DFT results

crystal & system & functional & remark & vertical optical ionization energy, electron to the conduction band, initial charge state -1 [eV] \\
\hline
baddeleyite-type HfO$_2$ & Ti interstitial, total magnetic moment 0 μB for q = 0 and 1 μB for q = -1 & HISS & the spin is unsure; a lower electronic state was found; such values missed their lab check & 1.58 \\